Crystal	Space group	System	Theory	Result
Cr3Se4	-	nanosheet, +2% uniaxial strain along the shortest lattice vector, other dimensions fixed	PBEsol	density of electronic states g(E) within roughly 0.2 eV on either side of the Fermi level 0.452 states/eV per atom; spin polarisation near the Fermi level 96.76 %; maximum spin magnetic moment on a single atom 3.287 μB; elastic strain energy 2.111 meV atom⁻¹; uniaxial stress (tension positive) 2.207 N/m
NiAs-type PtSb	P63/mmc	-	RPBE	density of electronic states g(E) within roughly 0.2 eV on either side of the Fermi level 0.496 states/eV per atom; mean Fermi speed 7.484 10⁵ m/s